Calculated properties

unfunctionalized TiN(100), ordered monolayer of the alkyne C8H6 (R-C≡CH → RCC* + ½ H2, R = phenyl), 3.2 molecules per nm², 2 per cell by rev-vdW-DF2 (remark: this kind of calculation missed its lab check; such tilts were far too large) => mean tilt of the tails from the surface normal 53 degrees
bare Ir(111), ordered monolayer of the carboxylic acid C13H23F3O2 (R-COOH → RCOO* + ½ H2, R = 12,12,12-trifluorododecyl), 4.49 molecules per nm², 2 per cell by rev-vdW-DF2 (remark: this kind of calculation missed its lab check; such tilts were far too large) => mean tilt of the tails from the surface normal 38.5 degrees
uncoated rutile-phase TiO2(110), ordered monolayer of C6H6O (R-OH → RO* + H*, R = phenyl, H* on a surface anion), 5.23 molecules per nm², 2 per cell by rev-vdW-DF2 (remark: this kind of calculation missed its lab check; sensitive to the slab's thickness; such tilts were far too large; not every molecule is bonded to the surface; protons moved, so the layer isn't quite the equation's product) => mean tilt of the tails from the surface normal 12.5 degrees
bare WC(0001), ending in W, ordered monolayer of the carboxylic acid C9H18O2 (R-COOH → RCOO* + ½ H2, R = octyl), 3.9 molecules per nm², 2 per cell by rev-vdW-DF2 (remark: this kind of calculation missed its lab check; such tilts were far too large; a carboxylate has bent over, and binds through its carbon too) => mean tilt of the tails from the surface normal 44.5 degrees
clean Mo(110), ordered monolayer of the thiol C6HF5S (R-SH → RS* + ½ H2, R = pentafluorophenyl), 3.58 molecules per nm², 2 per cell by rev-vdW-DF2 (remark: this kind of calculation missed its lab check; such tilts were far too large) => mean tilt of the tails from the surface normal 21 degrees
bare wurtzite ZnO(10-10), ordered monolayer of the amine C8H19N (R-NH2 → RNH2*, R = octyl), 3.98 molecules per nm², 2 per cell by rev-vdW-DF2 (remark: this kind of calculation missed its lab check; such tilts were far too large) => mean tilt of the tails from the surface normal 47.5 degrees
bare RuO2(110), ordered monolayer of the amine C8H19N (R-NH2 → RNH2*, R = octyl), 5.1 molecules per nm², 2 per cell by rev-vdW-DF2 (remark: this kind of calculation missed its lab check; r2SCAN+rVV10's magnetism here may be an artefact; such tilts were far too large; without spin, though the layer may be magnetic) => mean tilt of the tails from the surface normal 19.5 degrees
unfunctionalized RuAl(110), ordered monolayer of the carboxylic acid C12H24O3 (R-COOH → RCOO* + ½ H2, R = 11-hydroxyundecyl), 3.19 molecules per nm², 2 per cell by rev-vdW-DF2 (remark: this kind of calculation missed its lab check; r2SCAN+rVV10's magnetism here may be an artefact; such tilts were far too large) => mean tilt of the tails from the surface normal 57.5 degrees
ZrO2(-111) (monoclinic), hydroxylated, 4.5 bridging OH·nm⁻², ordered monolayer of the silanetriol C8H20O3Si (O-H* + R-Si(OH)3 → O-Si(OH)2R* + H2O, R = octyl), 4.51 molecules per nm², 2 per cell by rev-vdW-DF2 (remark: this kind of calculation missed its lab check; such tilts were far too large; the silanes aren't cross-linked; includes a rearrangement of the surface) => mean tilt of the tails from the surface normal 22 degrees
unfunctionalized AlN(10-10), ordered monolayer of the phosphonic acid C6H6F9O3P (R-PO(OH)2 → RPO3H* + H*, R = 1H,1H,2H,2H-perfluorohexyl, H* on a surface anion), 2.59 molecules per nm², 2 per cell by rev-vdW-DF2 (remark: this kind of calculation missed its lab check; such tilts were far too large; protons moved, so the layer isn't quite the equation's product) => mean tilt of the tails from the surface normal 59 degrees